According to CCSD(T)//ωB97X-D3(BJ), the dissociation of MgI(NH₂) into Mg(NH₂) and I in the gas phase (remark: not checked against measurements) has a BDE at 0 K of 3.49 eV. According to CCSD(T)//ωB97X-D3(BJ), the dissociation of CBrI₃ into CBrI₂ and I in the gas phase (remark: not checked against measurements) has a BDE at 0 K of 1.58 eV.